Computed values

Compound & Case & Theory & Remark & Segregation energy from a substitutional site in bulk NiSi (negative if bound) (most stable site) [eV] \\
\hline
MnP-type NiSi with Ag substituted on Ni sites at the (110) twin boundary & 1 solute atom per 0.68 nm² & PBEsol & not checked against measurements & -0.36 \\